Calculated properties

Crystal & Space group & Functional & Root mean square (RMS) electron velocity on the Fermi surface [×10⁵ m/s] & Figure of merit ρ0λ [×10⁻¹⁶ Ω m²] & Lowest plasma frequency ωp [eV] & Largest principal value of ωp [eV] & Figure of merit ρλ along the optimal transport axis [×10⁻¹⁶ Ω m²] & Bulk resistivity times mean free path along the axis where the product is largest [×10⁻¹⁶ Ω m²] \\
\hline
orthorhombic Ba5 Sr3 & Pmm2 & DFT (r2SCAN) & 2.93 & 122 & 0.65 & 1.59 & 66.7 & 311 \\
SrLa2Pt & R3m & DFT (r2SCAN) & 2.40 & 36.2 & 1.61 & 2.05 & 31.5 & 51.5 \\
Ba3Sr3Ca8 & C2/m & DFT (r2SCAN) & 2.50 & 62.4 & 1.35 & 1.57 & 51.3 & 78.0 \\